(101)-oriented α-cristobalite SiO2 with a single-silanol surface concentration of 4.9 × 10¹⁴ cm⁻², C atom (in a molecule with no bond to the surface; bonded to 2 H, N and C; one of 2 alike) of intact adsorbed HNEt2, surface coverage 0.61 nm⁻² by PBEsol ΔSCF on r2SCAN+rVV10 geometries (remark: its lab check passed, but had no case like this; at best metastable, as a reacted form is lower) → core-level C 1s binding energy (from the vacuum level of the adsorbate-free surface, calibrated to one measured line) 291.42 eV